Simulation summary

Within r²SCAN+U, monoclinic Fe$_4$OF$_7$ (Cm, no. 8) is found to have a valence-band effective DOS at 300 K of 1.5e+21 cm^-3, an energy offset ΔE to the next same-spin valence band of 0.03 eV and an energy distance to the opposite-spin VBM of 0.41 eV.

Within r²SCAN, Sc4CuAl (Cm) is found to have a NN Cu–Al separation of 2.58 Å, a NN Sc–Cu separation of 2.71 Å and a NN Sc–Al separation of 2.85 Å.

orthorhombic La$_6$ZnAl$_5$ (Cmmm, no. 65) was studied in r²SCAN, where its unscreened plasma energy of the conduction electrons equals 2.91 eV, its minimum unscreened ħω_p over polarizations equals 2.80 eV, its lowest plasmon energy ħω_pl equals 11.93 eV, its quasi-static Q$_{LSPR}$ (−ε$_1$/ε$_2$) at 633 nm equals 0.08, its solar energy absorption of an opaque layer equals 39 % and its luminous transmittance of a 10 nm thick film equals 17 %.

tetragonal La$_2$CuSb$_4$ (P$\bar{4}$m2, no. 115) was studied in r²SCAN+rVV10, where its ρλ figure of merit along the worst transport axis equals 173 ×10⁻¹⁶ Ω m².

Within r²SCAN+rVV10, tetragonal Na$_2$AgAsSe$_4$ (I$\bar{4}$, no. 82) is found to have an average Bader volume per Na atom of 10.8 Å3, an average Bader volume per Ag atom of 24.5 Å3, an average Bader volume per As atom of 17.4 Å3 and an average Bader volume per Se atom of 35.8 Å3.

Within r²SCAN+rVV10, triclinic MgSb$_2$F$_{12}$ (P$\bar{1}$, no. 2) is found to have a principal EFG component V$_{zz}$ at the Mg site of -0.35 ×10²¹ V/m², an asymmetry parameter of the electric field gradient at Mg of 0.73, a magnitude of the Mg quadrupole coupling constant of 1.68 MHz, a frequency of the uppermost Mg NQR line of 0.466 MHz, a principal EFG component V$_{zz}$ at the Sb site of 5.31 ×10²¹ V/m² and an asymmetry parameter of the electric field gradient at Sb of 0.22.

Pt2IrSe6 (C2/m) was studied in r²SCAN+rVV10, where its Pt 5d orbital occupancy per atom equals 8.4, its mean energy of the filled platinum 5d states measured from the Fermi level equals -3.98 eV, its Ir 5d orbital occupancy per atom equals 7.6, its mean energy of the filled iridium 5d states measured from the Fermi level equals -2.58 eV, its Se 4p orbital occupancy per atom equals 4.3 and its mean energy of the filled selenium 4p states measured from the Fermi level equals -3.40 eV.

AcH2F6 (C2/m) was studied in HSE06, where its computed energy gap equals 4.04 eV.

Within r²SCAN+rVV10, Y6C2Bi3 (I4/mmm) is found to have a reflectance at a wavelength of 450 nm of 39 %, a reflectance at a wavelength of 550 nm of 40 %, a reflectance at a wavelength of 633 nm of 37 % and a reflectance at a wavelength of 650 nm of 37 %.

tetragonal Cs$_2$Ag$_2$TiS$_4$ (P4$_2$/mcm, no. 132) was studied in r²SCAN+rVV10, where its C$_{11}$ equals 62.6 GPa, its C$_{12}$ equals 16.2 GPa, its C$_{13}$ equals 19.1 GPa, its C$_{33}$ equals 42.4 GPa, its C$_{44}$ equals 14.5 GPa and its C$_{66}$ equals 15.2 GPa.

monoclinic Li$_4$CoPtO$_6$ (C2, no. 5) was studied in r²SCAN+U shifted to the HSE06 gap, where its n$_∞$ equals 2.43, its optical permittivity ε$_{opt}$ equals 5.89, its n at 589 nm equals 2.71, its Δn(λ → ∞) equals 0.251, its birefringence at 589 nm equals 0.351 and its direct absorption edge (α = 1 μm⁻¹) equals 2.42 eV.

cubic CuF$_3$ (Im$\bar{3}$, no. 204) was studied in r²SCAN, where its energy offset ΔE to the next same-spin valence band equals 0.00 eV.